When a low-density a-InGaZnO4 model with ρ = 4.75 g·cm⁻³ (quenched structure 1, no defects) is calculated with LAK ΔSCF on r2SCAN geometries (remark: such values missed their lab check; a learned potential made the glass), the Δ[E_B(O 1s) − E_B(In 3d)] (mean binding energies, relative to crystalline In2O3) is 0.08 eV, the change in the average O 1s − Ga 2p binding energy difference relative to crystalline β-Ga2O3 is -0.25 eV and the Δ[E_B(O 1s) − E_B(Zn 2p)] (mean binding energies, relative to crystalline ZnO) is -0.38 eV.